With r²SCAN with HSE06 band edges, we obtain for a vanadium substitutional on Zn in ZnWO₃F₂ in Cmcm, No. 63 (remark: further charges may be stable) an unpaired-spin count for q = +3 of 0.00, an unpaired-spin count for q = +2 of 1, an unpaired-spin count for q = +1 of 2 and an unpaired-spin count for q = 0 of 3.
Calculations on V_Ta in Aurivillius-phase CaBi₂Ta₂O₉ in Cmc2₁, No. 36 with r²SCAN with HSE06 band edges yield an unpaired-spin count for q = -5 of 0.00.